Computed values

r2SCAN-D4/SMD//B3LYP-D4 gives the aqueous cleavage of the Si-O bond of Si(OH)3-OC(O)CH3 (a cluster model of deposited SiO2) by HF (3 further explicit waters, etchant at 1 mol/L, associative path) (remark: this method missed its lab check) a ΔG‡(25 °C, largest rise from reactants or any earlier minimum) of 31.7 kJ mol⁻¹ and a lg(k/s⁻¹) per bond from Eyring theory at 25 °C and c(etchant) = 1 mol/L of 7.2.
DFT-LDA predicts that antipolar orthorhombic (Pbca) HfO2 with Y on 12.5% of the cation sites and compensating vacancies on 3.12% of the O sites (clamped to the polar phase's (001) plane at -2% biaxial strain, in its own lowest orientation, one quasi-random Hf28Y4O62 cell) (remark: not checked against measurements) has a calculated Eg (counting any defect levels) of 3.86 eV.
ωB97M-V/SMD//B3LYP-D4 with no outer waters gives the aqueous conversion of [WCl(OH)5]²⁻ (octahedral, triplet) to [WOCl(OH)3]²⁻ (trigonal bipyramidal, singlet) (reaction balanced with liquid water) (remark: not checked against measurements) a standard Gibbs free energy change at 25 °C of 39.4 kJ mol⁻¹.
optB88-vdW//rev-vdW-DF2 gives CH2CHCHC adsorbed on Si-terminated HfSi(210) (axes b < c < a) (remark: the same calculation in rev-vdW-DF2 missed its lab check) an E_f (vs. CH₄(g), H₂(g)) of 3.80 eV.
HSE06 hybrid DFT gives V_Si near the interface of SiO₂ on a strain-relaxed Si₀.₇₅Ge₀.₂₅(001) substrate (1.2 Å into the Si0.75Ge0.25 from interface 1, at a site bonded to 1 Ge + 1 O + 2 Si) (remark: one site in one model; includes a wider rearrangement of the stack; its rebonding leaves an atom further out short of a bond; not converged with the cell's size; this method missed its lab check) an effective correlation energy U_eff at charge state -1 of 0.09 eV.
RPBE//r2SCAN+rVV10 predicts that the etch step (*O)2SiCl2 + HCl(g) → (*O)SiCl3 + *OH (HCl breaking the Si-O back bond) on α-quartz SiO₂(0001) with a geminal silanol density of 9.7 nm⁻² (1.44 nm² slab model) (remark: r2SCAN+rVV10 missed its lab check on barriers) has a reaction barrier measured from the adsorbed initial state of 1.98 eV, an energy of the transition state with respect to the infinitely separated reactants of 2.03 eV, a reverse activation barrier of 0.82 eV and a largest energy rise from any state to a later one on the reaction profile (overall barrier) of 2.03 eV.
rev-vdW-DF2 + harmonic transition-state theory predicts that inward diffusion of N at the Al/Ni-terminated NiAl(110) surface (the most weakly bound atom of an adsorbed layer of 10.0 N atoms/nm² (7 per cell), with the others left on the surface, from its most stable site up to 2.15 Å deep to that 2.15 to 4.3 Å deep) (remark: not checked against measurements; the layer reconstructs the surface, and other reconstructions may be lower) has a decadic logarithm of the 200 °C rate coefficient in s⁻¹ of 9.0, a decadic logarithm of the 300 °C rate coefficient in s⁻¹ of 9.7 and a decadic logarithm of the 400 °C rate coefficient in s⁻¹ of 10.2.
CCSD(T)//ωB97X-D3(BJ) gives the gas-phase oxidative addition Ru(CO)3 + H2S → RuH(SH)(CO)3 (remark: the same calculation in ωB97M-V missed its lab check on transition metals' reaction enthalpies) a heat of reaction ΔH at 298 K of -195.9 kJ mol⁻¹.
LAK ΔSCF on r2SCAN geometries gives a Zn atom (neighbours O at 1.93, 2.01 and 2.02 Å; H at 1.65 Å; nearest metal Zn at 2.98 Å; 1.65 Å from the defect) at an O vacancy with one H 4.0 Å away (charge +1; as H on metal; the missing O was bonded to 1 In and 2 Zn; the metals nearest to the vacant site are Zn at 1.8 Å, In at 2.2 Å, Zn at 2.3 Å, In at 2.8 Å and Ga at 3.1 Å) in amorphous InGaZnO₄ generated with a cooling rate of 270 K/ps (remark: not checked against measurements; a learned potential made the glass; includes a lasting rearrangement of the glass; without the cell's charged background, about 0.2 eV higher per unit of positive charge) a Zn 2p XPS binding energy shift vs. the mean over Zn atoms in the defect-free film of 0.29 eV.
ωB97X-D3(BJ) gives the transition state of the gas-phase ligand exchange W(CH3)6 + Zn(C2H5)2 → W(C2H5)(CH3)5 + Zn(C2H5)(CH3) (singlet path, step 2 of 2) a magnitude of ν_imag of 73 cm^-1, a C–Zn bond length (additional bond between the reactants) of 2.57 Å, a Mayer bond order (MBO) of the additional C–Zn bond linking the reactants of 0.13 and a Hirshfeld charge of the first reactant fragment of -0.08 e.
RPBE on r2SCAN geometries predicts that Ir on Al's site in ScAl [Pm-3m] (rich limits set by the pure elements or spontaneous vacancies, ignoring other compounds) (remark: not checked against measurements) has a solution energy of Ir under Sc-rich conditions, relative to bulk Ir of -2.03 eV and a solution energy of Ir under Al-rich conditions, relative to bulk Ir of -1.16 eV.
LAK on r2SCAN geometries predicts that an O atom (bonded to 2 Ga and 2 Zn at 1.85 to 2.15 Å) in Ga-Zn-O in the amorphous phase (Ga:Zn at. ratio 2:1) (defect-free quenched configuration #3) (remark: such values missed their lab check; a learned potential made the glass) has a C_Q(¹⁷O) of -2.40 MHz.
r2SCAN+rVV10 predicts that PH₃ on 1 ML H-capped Ge(110) (one H atop each top Ge) (non-dissociative adsorption, θ = 0.74 nm⁻²) has a smallest interatomic distance between non-bonded adsorbate P and surface H atoms of 3.03 Å and a largest change in P-H bond length on adsorption of 0.001 Å.
B3LYP-D4/C-PCM gives the aqueous oxidation of the Si-P bond of SiH2(OH)-PH2 (a cluster model of phosphorus-doped silicon) by H2O2 with F⁻ (nonconcerted oxidation, 3 additional explicit H₂O, 1 M preformed etchant complex) (remark: this method missed its lab check) a free energy rise between the two structures that determine the ωB97M-V barrier (25 °C) of 70.3 kJ mol⁻¹.
r2SCAN+rVV10 with HSE06 band edges gives Sr on Al's site in Al2SbAs [P-4m2] (an ordered alloy, in the growth that favours it most, with chemical potentials relative to the elements of -2.3 eV for Sr and -0.42 eV for Al) (remark: not converged with the cell's size; not checked against measurements) a ΔEf(q = +1) with the Fermi energy at the VBM of 2.51 eV, a ΔEf(q = 0) with the Fermi energy at the VBM of 2.68 eV, a ΔEf(q = -1) with the Fermi energy at the VBM of 3.19 eV and a midgap formation energy of 2.53 eV.
transition-state theory on r2SCAN+rVV10 predicts that the reaction Si-C + H2S → Si-SH + H-C of one molecule with one Si-C bond in amorphous SiOCN (hydrogen content 11 at.%, cell composition Si₄₀O₄₀N₁₈C₁₀H₁₄) (at a representative 1.86 Å Si–C bond, attacked Si coordinated by 2 O, 1 N and 1 C, leaving C by 2 H and 2 Si at 109°, 110° and 112° to the bond) (remark: not checked against measurements; the glass is a bond-switching model; may be several orders of magnitude too high; no tunnelling or back reaction) has a log10 of the first-order rate constant in s⁻¹ at 25 °C for a molecule adjacent to the bond of -42.4 and a base-10 logarithm of the per-bond reaction rate in s⁻¹ under equilibrium with the gas phase (p = 1 bar, T = 25 °C) of -42.4.
PBE0-D3(BJ)//ωB97X-D3(BJ) predicts that gaseous SbCl2(OiPr) (name: dichloro(isopropoxo)antimony) (remark: not checked against measurements) has a vertical ionization potential of 10.06 eV, an adiabatic electron affinity of 1.49 eV and a VDE (anion) of 3.25 eV.
r2SCAN+rVV10 gives single Ca atom on freestanding pristine monolayer GaS (at the first-order saddle point of the penetration path) a vertical distance from the sheet midplane of 0.26 Å, a Bader partial charge of calcium of 1.34 e, a Hirshfeld magnetic moment of Ca of 0.00 μ_B, a net magnetic moment (spin) of 0.0 μ_B, a shortest Ca-S distance of 2.72 Å and a shortest Ca-Ga distance of 2.74 Å.
rev-vdW-DF2//r2SCAN+rVV10 gives the reaction H2S(g) → SH* + H* (dissociative adsorption) at two atoms of one trimer (bare As and bare As) on bare GaAs(111)B-(2×2) (lateral cell area of 1.66 nm²) (remark: r2SCAN+rVV10 missed its lab check on barriers) an activation energy with respect to the adsorbed reactant of 1.57 eV, an ETS − E(separated reactants) of 1.34 eV and a maximum uphill energy along the reaction pathway, from any state to any later one of 1.57 eV.
DD-PBE0 on r2SCAN geometries gives an added Y atom in a-AlN (q = +1, midgap Fermi level, mean over the most stable site in each supercell) (remark: not checked against measurements; a learned potential made the glass) an E_sol (ref. free Y atom) of -4.70 eV.
ωB97M-V/SMD//B3LYP-D4 gives the second transition state in the aqueous cleavage of the Si-Sb bond of SiH2(OH)-SbH2 (a cluster model of antimony-doped silicon) by NH2O⁻ (3 further explicit waters, etchant at 1 mol/L, associative path; at this point: Si-Sb breaks) a Si-Sb WBO (bond to leaving group) of 0.36, an IAO net charge q(Si) of the central atom of 1.22 e and an IAO charge on the leaving Sb of -0.44 e.
RPBE ΔSCF on r2SCAN+rVV10 geometries predicts that a C atom (bonded to O and Mo, and to Pt of the surface; one of 3 alike) of intact adsorbed Mo(CO)6 on bare Pt(111) surface (coverage 0.94 × 10¹⁴ cm⁻²) (remark: not checked against measurements; at best metastable, as a reacted form is lower) has a C 1s core-level shift (work function of the adsorbate-free surface added) with respect to C bound to O and Mo in gaseous molybdenum hexacarbonyl of -1.69 eV.
binary-encounter-Bethe (BEB) theory on G0W0 levels//ωB97X-D3(BJ) gives gaseous GeCl4 (name: germanium tetrachloride) (remark: not checked against measurements) a total electron-impact ionization cross section at 200 eV of 11.6 Å², a total electron-impact ionization cross section at 500 eV of 6.61 Å² and a total electron-impact ionization cross section at 1000 eV of 3.95 Å².
r2SCAN molecular dynamics gives one impact of a neutral 25 eV Ar atom on Si(111):H (one H per top Si atom) after exchange of 5.2 H per nm² for Cl (normal incidence, impact parameter 1.16 Å to Cl (2.0 Å above the top) and 1.16 Å to Si (0.1 Å below the top), slab at 0 K) (remark: one trajectory, not a mean) a max. Ar depth relative to the highest host atom (positive below, negative above) of -0.92 Å, a projectile–Cl distance of closest approach of 1.80 Å, a projectile–H distance of closest approach of 2.29 Å, a projectile–Si distance of closest approach of 2.07 Å, a highest recoil energy among the slab's silicon atoms of 2.00 eV and a highest recoil energy among the slab's chlorine atoms of 8.05 eV.